gas-phase addition reaction of WO2Cl2 with HF giving WO(OH)Cl2F by CCSD(T)//ωB97X-D3(BJ) (remark: not checked against measurements) => enthalpy change of the reaction at 298 K -43.4 kJ mol⁻¹
gas-phase reaction RuCp2 + Si(OH)(OSiH3)3 → RuCp(OH) + Si(OSiH3)3(cyclo[CHCHCHCHCH]), second reactant: a molecular model of a lone silanol; surface modeled: silica by ωB97M-V//ωB97X-D3(BJ) (remark: not checked against measurements) => enthalpy change of the reaction at 298 K 352.2 kJ mol⁻¹, ΔrG(100 °C, 1 bar) 343.0 kJ mol⁻¹, ΔrG(200 °C, 1 bar) 340.4 kJ mol⁻¹, ΔrG(300 °C, 1 bar) 337.7 kJ mol⁻¹, ΔrG(400 °C, 1 bar) 335.1 kJ mol⁻¹